[DFT (r2SCAN)] η-Ta2N3, Cl at infinite dilution: enthalpy of solution of Cl substituting for N = 1.44 eV, E_sol(Cl_N) at the solubility limit = 3.01 eV, volume change per Cl atom substituting for N = 10.0 Å³
[DFT (r2SCAN)] ordered Hf0.25Ti0.75N (No. 65), Cl at infinite dilution: enthalpy of solution of Cl substituting for N = 0.93 eV, E_sol(Cl_N) at the solubility limit = 3.49 eV, volume change per Cl atom substituting for N = 12.0 Å³
[DFT (r2SCAN)] Ti7TaN8 (No. 225), Cl at infinite dilution: enthalpy of solution of Cl substituting for N = 1.51 eV, E_sol(Cl_N) at the solubility limit = 3.54 eV, volume change per Cl atom substituting for N = 11.7 Å³
[DFT (r2SCAN)] Hf2AlN MAX phase (No. 194), Cl at infinite dilution: enthalpy of solution of Cl substituting for N = 1.18 eV, E_sol(Cl_N) at the solubility limit = 3.74 eV, volume change per Cl atom substituting for N = 9.4 Å³